Calculated properties

At the DFT-r2SCAN level, an ordered alloy with Sn on 1 of 16 Ge sites in Ge (Fd-3m) (neutral Ge15Sn cell of symmetry R3m) (remark: good to about 1 Å³) shows a volume change per Sn atom (from the pure host) of 11.6 Å³.